Calculations on a vacancy on a four-coordinated site in HfO2 for Δμ(O) = −1.9 eV with VASP (PBEsol, Makov-Payne) (remark: Fermi level 2 eV below the conduction edge) yield a ΔE_form of 3.65 eV.